DFT results

| Crystal | Symmetry | System | Method | Remark | Result |
|---|---|---|---|---|---|
| Hf2TiN3 | P2/m | - | revTPSS | doubtful: it includes the strain energy of another functional's geometry | ΔE<sub>f</sub> -1.84 eV/atom |
| HfSnS4 | Imma | -2.25% biaxial strain in the (010) plane | DFT-PBE | doubtful: the gap is so narrow that the bands may be crossed or inverted | calculated lowest direct band-gap energy E<sub>dir</sub> 0.079 eV |